First-principles data

* intermetallic CuAl2 (I4/mcm, No. 140), randomly distributed substitutional Nb on Al sites, defect-to-lattice-site ratio 11.9:100, corresponding to 18% of the aluminum positions: DFT (PBEsol) smallest nearest-neighbour separation between niobium atoms 2.58 Å, shortest Nb–Cu distance 2.56 Å, shortest Nb–Al distance 2.60 Å, smallest nearest-neighbour separation between copper atoms 2.35 Å, shortest Cu–Al distance 2.37 Å, smallest nearest-neighbour separation between aluminum atoms 2.58 Å